Simulation summary

Calculations on ordered GaSe0.25S0.75 (P3m1) with PBE+D3(BJ) yield a volume per atom of 22 Å³ per atom. With HSE06@PBE, we obtain for a nanosheet of ZrSSe a calculated band gap of 1.5 eV. With GGA-PBEsol, we obtain for InGaPSb (P3m1) a DOS within ~0.2 eV of EF of 0.163 states/eV per atom and an average electron speed at the Fermi level of 3.367 10⁵ m/s. With GGA-PBEsol, we obtain for MnFeCo2 (P2/m) (+1.2% (010) biaxial strain) an average electron speed at the Fermi level of 2.435 10⁵ m/s, a spin polarization near EF of 1.46 %, a maximum site-projected spin moment of 2.423 μB, an E(ε) − E(0) of 2.948 meV atom⁻¹ and a ⟨σ∥⟩ (tension positive) of 3.889 GPa. Calculations on Ta2CrV2N5 (P3m1) with GGA-PBEsol yield a volume per atom of 9 Å³ per atom. With HSE06, we obtain for CuSbTe2O8 (Pm) (on the lattice of CuSbSe2O8) (remark: doubtful: the step to a band edge, which was taken from another method's bands, may not hold here) a calculated band gap of 0.4 eV. Calculations on a nanosheet of Bi3SbSe2Te4 with PBE0@PBE (remark: doubtful) yield an ionisation energy of 6.3 eV. Calculations on BaCaSn2O6 (Fm-3m) with GGA-PBE yield a volume per atom of 14 Å³ per atom.